Simulation summary

| compound | case | method | remark | intrinsic coercive field from the path's steepest slope (forward) [MV/cm] | intrinsic coercive field from the path's steepest slope (backward) [MV/cm] |
|---|---|---|---|---|---|
| Pca2₁ HfO$_{2}$ with 6.25% Sn on the cation sites | (111) film at +2% biaxial strain, one quasi-random Hf30Sn2O64 cell, uniform polarization reversal with oxygen crossing the cation planes, through Pbcm | LDA | the same calculation in r2SCAN+rVV10 missed its lab check; real films switch at far lower fields | 18.5 | 19.2 |
| polar orthorhombic (Pca21) ZrO$_{2}$ with Ba on 3.12% of the cation sites and W on 3.12% of the cation sites | stress-free, one quasi-random Zr30BaWO64 cell, uniform polarization reversal with oxygen crossing the cation planes, through Pbcm | r2SCAN | the same calculation in r2SCAN+rVV10 missed its lab check; real films switch at far lower fields | 14.5 | 13.8 |
| wurtzite GaN with 8.33% Li and 16.7% Ti on the cation sublattice | stress-free, one quasi-random Ga36Ti8Li4N48 cell, uniform polarization reversal through the layered hexagonal structure | r2SCAN | the same calculation in r2SCAN+rVV10 missed its lab check; real films switch at far lower fields | 27.5 | 28.7 |
| wurtzite GaN with Be on 16.7% of the cation sites and Ge on 16.7% of the cation sites | stress-free, one quasi-random Ga32Be8Ge8N48 cell, uniform polarization reversal through the layered hexagonal structure | PBEsol | the same calculation in r2SCAN+rVV10 missed its lab check; real films switch at far lower fields | 36.4 | 36.7 |
| N-substituted o-HfO$_{2}$ (Pca2₁, polar) with N on 3.12% of anion sites and compensating vacancies on 1.56% of O sites | (111) film at -2% biaxial strain, Hf32O61N2 cell, uniform polarization reversal with oxygen crossing the cation planes, through Pbcm | PBEsol | the same calculation in r2SCAN+rVV10 missed its lab check; real films switch at far lower fields | 20.1 | 20.3 |
| wurtzite GaN with Zn on 16.7% of the cation sites and Hf on 16.7% of the cation sites | (0001) film at -2% biaxial strain, one quasi-random Ga32Zn8Hf8N48 cell, uniform polarization reversal through the layered hexagonal structure | PBEsol | the same calculation in r2SCAN+rVV10 missed its lab check; real films switch at far lower fields | 36.8 | 36.4 |
| polar orthorhombic (Pca21) ZrO2 with Ga on 6.25% of the cation sites and compensating vacancies on 1.56% of the O sites | (001) film at -1% biaxial strain, one quasi-random Zr30Ga2O63 cell, uniform polarization reversal with the polar and spacer layers swapping roles | r2SCAN | the same calculation in r2SCAN+rVV10 missed its lab check; real films switch at far lower fields | 4.9 | 2.9 |
| wurtzite AlN with 8.33% Ca and 8.33% Hf on the cation sublattice | (0001) film at +3% biaxial strain, one quasi-random Al40Ca4Hf4N48 cell, uniform polarization reversal through the layered hexagonal structure | PBEsol | the same calculation in r2SCAN+rVV10 missed its lab check; real films switch at far lower fields | 15.8 | 15.2 |
| polar orthorhombic (Pca21) Hf0.5Zr0.5O2 with Y on 6.25% of the cation sites and Ta on 6.25% of the cation sites | (001) film at 0% biaxial strain, one quasi-random Hf14Zr14Y2Ta2O64 cell, uniform polarization reversal with oxygen crossing the cation planes, through Pbcm | r2SCAN | the same calculation in r2SCAN+rVV10 missed its lab check; real films switch at far lower fields | 16.8 | 16.9 |
| wurtzite Al0.75Sc0.25N with Ca on 8.33% of the cation sites and Ti on 8.33% of the cation sites | stress-free, one quasi-random Al28Sc12Ti4Ca4N48 cell, uniform polarization reversal through the layered hexagonal structure | r2SCAN | the same calculation in r2SCAN+rVV10 missed its lab check; real films switch at far lower fields | 14.0 | 11.8 |
| polar orthorhombic (Pca21) HfO2 with La on 6.25% of the cation sites and compensating vacancies on 1.56% of the O sites | (001) film at 0% biaxial strain, one quasi-random Hf30La2O63 cell, uniform polarization reversal with oxygen crossing the cation planes, through Pbcm | r²SCAN+rVV10 | this method missed its lab check; real films switch at far lower fields | 17.9 | 17.5 |
| Gd-doped wurtzite GaN with Gd on 33.3% of cation sites | (0001) film at +3% biaxial strain, one quasi-random Ga32Gd16N48 cell, uniform polarization reversal through the layered hexagonal structure | LDA | the same calculation in r2SCAN+rVV10 missed its lab check; real films switch at far lower fields | 22.5 | 22.7 |